Computed values

According to HSE06 hybrid DFT, copper on the hafnium site (CuHf) in ordered Hf0.5Zr0.5O2 in Pc, No. 7 (alloy with ordered site occupancies, energetically preferred defect structure taken separately for each charge) (remark: the supercell may bias an open shell's anisotropy; not checked against measurements) has a change in formation energy at a hydrostatic volume change of -1.5% (charge -1, Fermi level at the valence band top) of -28 meV, a change in formation energy at a hydrostatic volume change of +1.5% (charge -1, Fermi level at the valence band top) of 22 meV, a change in formation energy at -2% biaxial strain in the (001) plane (charge -1, Fermi level at the valence band top) of -133 meV, a change in formation energy at +2% biaxial strain in the (001) plane (charge -1, Fermi level at the valence band top) of 40 meV, a change in formation energy at -1% strain under uniaxial stress along [100] (charge -1, Fermi level at the valence band top) of -25 meV and a change in formation energy at +1% strain under uniaxial stress along [100] (charge -1, Fermi level at the valence band top) of 13 meV.
According to HSE06 hybrid DFT, copper on the silicon site (CuSi) in 4H-SiC in P6_3mc, No. 186 (charge-state-specific ground-state geometry) (remark: not checked against measurements) has a change in formation energy at a hydrostatic volume change of -1.5% (charge -1, Fermi level at the valence band top) of 83 meV, a change in formation energy at a hydrostatic volume change of +1.5% (charge -1, Fermi level at the valence band top) of -83 meV, a change in formation energy at -2% biaxial strain in the (001) plane (charge -1, Fermi level at the valence band top) of -44 meV, a change in formation energy at +2% biaxial strain in the (001) plane (charge -1, Fermi level at the valence band top) of -181 meV, a change in formation energy at -1% strain under uniaxial stress along [100] in the most favourable orientation (charge -1, Fermi level at the valence band top) of -60 meV and a change in formation energy at +1% strain under uniaxial stress along [100] in the most favourable orientation (charge -1, Fermi level at the valence band top) of -54 meV.
According to HSE06 hybrid DFT, Os on Si's site in diamond cubic Si in Fd-3m (in its lowest form at each charge) has a change in formation energy at a hydrostatic volume change of -1.5% (charge 0) of -16 meV, a change in formation energy at a hydrostatic volume change of +1.5% (charge 0) of 16 meV, a change in formation energy at -2% biaxial strain in the (001) plane (charge 0) of -38 meV, a change in formation energy at +2% biaxial strain in the (001) plane (charge 0) of 20 meV, a change in formation energy at -1% strain under uniaxial stress along [110] (charge 0) of -8 meV and a change in formation energy at +1% strain under uniaxial stress along [110] (charge 0) of 5 meV.
At the HSE06 hybrid DFT level, germanium on the nitrogen site (GeN) in β-Si3N4 (charge-state-specific ground-state geometry) (remark: not checked against measurements) shows a change in formation energy at a hydrostatic volume change of -1.5% (charge +3, Fermi level at the valence band top) of 76 meV, a change in formation energy at a hydrostatic volume change of +1.5% (charge +3, Fermi level at the valence band top) of -90 meV, a change in formation energy at -2% biaxial strain in the (001) plane (charge +3, Fermi level at the valence band top) of 542 meV, a change in formation energy at +2% biaxial strain in the (001) plane (charge +3, Fermi level at the valence band top) of -645 meV, a change in formation energy at -1% strain under uniaxial stress along [100] in the most favourable orientation (charge +3, Fermi level at the valence band top) of 31 meV and a change in formation energy at +1% strain under uniaxial stress along [100] in the most favourable orientation (charge +3, Fermi level at the valence band top) of -132 meV.
According to DFT (PBEsol), Au on Rh's site in Rh in Fm-3m (remark: this method missed its lab check) has a change in formation energy at a hydrostatic volume change of -1.5% of 94 meV, a change in formation energy at a hydrostatic volume change of +1.5% of -92 meV, a change in formation energy at -2% biaxial strain in the (111) plane of 180 meV, a change in formation energy at +2% biaxial strain in the (111) plane of -187 meV, a change in formation energy at -1% strain under uniaxial stress along [100] of 23 meV and a change in formation energy at +1% strain under uniaxial stress along [100] of -25 meV.
At the HSE06 hybrid DFT level, a lithium–hydrogen defect pair (Li_Ga–H_i) in monoclinic Ga2O3 (charge-state-specific ground-state geometry) (remark: not checked against measurements) shows a change in formation energy at a hydrostatic volume change of -1.5% (charge -1, Fermi level at the valence band top) of 24 meV, a change in formation energy at a hydrostatic volume change of +1.5% (charge -1, Fermi level at the valence band top) of -32 meV, a change in formation energy at -2% biaxial strain in the (001) plane (charge -1, Fermi level at the valence band top) of 76 meV, a change in formation energy at +2% biaxial strain in the (001) plane (charge -1, Fermi level at the valence band top) of -201 meV, a change in formation energy at -1% strain under uniaxial stress along [100] (charge -1, Fermi level at the valence band top) of 30 meV and a change in formation energy at +1% strain under uniaxial stress along [100] (charge -1, Fermi level at the valence band top) of -32 meV.
According to HSE06 hybrid DFT, a lithium–titanium defect pair (LiAl–TiAl) in wurtzite AlN (charge-state-specific ground-state geometry) (remark: not checked against measurements) has a change in formation energy at a hydrostatic volume change of -1.5% (charge 0) of 113 meV, a change in formation energy at a hydrostatic volume change of +1.5% (charge 0) of -119 meV, a change in formation energy at -2% biaxial strain in the (001) plane (charge 0) of 375 meV, a change in formation energy at +2% biaxial strain in the (001) plane (charge 0) of -425 meV, a change in formation energy at -1% strain under uniaxial stress along [100] in the most favourable orientation (charge 0) of 67 meV and a change in formation energy at +1% strain under uniaxial stress along [100] in the most favourable orientation (charge 0) of -76 meV.
At the HSE06 hybrid DFT level, a vacancy of Hf next to a vacancy of O in HfO2 in Pca21 (in its lowest form at each charge) (remark: the supercell may bias an open shell's anisotropy; a doubtful electronic state; not checked against measurements) shows a change in formation energy at a hydrostatic volume change of -1.5% (charge -3, Fermi level at the valence band top) of 136 meV, a change in formation energy at a hydrostatic volume change of +1.5% (charge -3, Fermi level at the valence band top) of -146 meV, a change in formation energy at -2% biaxial strain in the (001) plane (charge -3, Fermi level at the valence band top) of -45 meV, a change in formation energy at +2% biaxial strain in the (001) plane (charge -3, Fermi level at the valence band top) of -202 meV, a change in formation energy at -1% strain under uniaxial stress along [100] (charge -3, Fermi level at the valence band top) of -43 meV and a change in formation energy at +1% strain under uniaxial stress along [100] (charge -3, Fermi level at the valence band top) of 26 meV.
According to HSE06 hybrid DFT, interstitial Rh in wurtzite GaN in P63mc (in its lowest form at each charge) (remark: not checked against measurements) has a change in formation energy at a hydrostatic volume change of -1.5% (charge -1, Fermi level at the valence band top) of 410 meV, a change in formation energy at a hydrostatic volume change of +1.5% (charge -1, Fermi level at the valence band top) of -397 meV, a change in formation energy at -2% biaxial strain in the (001) plane (charge -1, Fermi level at the valence band top) of 858 meV, a change in formation energy at +2% biaxial strain in the (001) plane (charge -1, Fermi level at the valence band top) of -969 meV, a change in formation energy at -1% strain under uniaxial stress along [100] in the most favourable orientation (charge -1, Fermi level at the valence band top) of 41 meV and a change in formation energy at +1% strain under uniaxial stress along [100] in the most favourable orientation (charge -1, Fermi level at the valence band top) of -222 meV.
According to HSE06 hybrid DFT, gold on the zirconium site (AuZr) in monoclinic ZrO2 (charge-state-specific ground-state geometry) (remark: the supercell may bias an open shell's anisotropy; not checked against measurements) has a change in formation energy at a hydrostatic volume change of -1.5% (charge +2, Fermi level at the valence band top) of 2 meV, a change in formation energy at a hydrostatic volume change of +1.5% (charge +2, Fermi level at the valence band top) of -47 meV, a change in formation energy at -2% biaxial strain in the (001) plane (charge +2, Fermi level at the valence band top) of -319 meV, a change in formation energy at +2% biaxial strain in the (001) plane (charge +2, Fermi level at the valence band top) of 102 meV, a change in formation energy at -1% strain under uniaxial stress along [100] (charge +2, Fermi level at the valence band top) of -63 meV and a change in formation energy at +1% strain under uniaxial stress along [100] (charge +2, Fermi level at the valence band top) of 51 meV.
According to HSE06 hybrid DFT, lead on the magnesium site (PbMg) in MgO in Fm-3m, No. 225 (charge-state-specific ground-state geometry) (remark: not checked against measurements) has a change in formation energy at a hydrostatic volume change of -1.5% (charge 0) of 322 meV, a change in formation energy at a hydrostatic volume change of +1.5% (charge 0) of -311 meV, a change in formation energy at -2% biaxial strain in the (001) plane (charge 0) of 632 meV, a change in formation energy at +2% biaxial strain in the (001) plane (charge 0) of -520 meV, a change in formation energy at -1% strain under uniaxial stress along [110] (charge 0) of 139 meV and a change in formation energy at +1% strain under uniaxial stress along [110] (charge 0) of -135 meV.
At the HSE06 hybrid DFT level, a magnesium–vacancy defect pair (MgAl–VO) in α-Al2O3 in R-3c, No. 167 (charge-state-specific ground-state geometry) (remark: not checked against measurements) shows a change in formation energy at a hydrostatic volume change of -1.5% (charge +1, Fermi level at the valence band top) of 133 meV, a change in formation energy at a hydrostatic volume change of +1.5% (charge +1, Fermi level at the valence band top) of -138 meV, a change in formation energy at -2% biaxial strain in the (001) plane (charge +1, Fermi level at the valence band top) of 326 meV, a change in formation energy at +2% biaxial strain in the (001) plane (charge +1, Fermi level at the valence band top) of -190 meV, a change in formation energy at -1% strain under uniaxial stress along [100] in the most favourable orientation (charge +1, Fermi level at the valence band top) of 23 meV and a change in formation energy at +1% strain under uniaxial stress along [100] in the most favourable orientation (charge +1, Fermi level at the valence band top) of -57 meV.
According to HSE06 hybrid DFT, an arsenic–hydrogen defect pair (As_Ge–H_i) in rutile GeO2 in P4_2/mnm, No. 136 (charge-state-specific ground-state geometry) (remark: not checked against measurements) has a change in formation energy at a hydrostatic volume change of -1.5% (charge 0) of 296 meV, a change in formation energy at a hydrostatic volume change of +1.5% (charge 0) of -289 meV, a change in formation energy at -2% biaxial strain in the (001) plane (charge 0) of 478 meV, a change in formation energy at +2% biaxial strain in the (001) plane (charge 0) of -410 meV, a change in formation energy at -1% strain under uniaxial stress along [100] in the most favourable orientation (charge 0) of 26 meV and a change in formation energy at +1% strain under uniaxial stress along [100] in the most favourable orientation (charge 0) of -95 meV.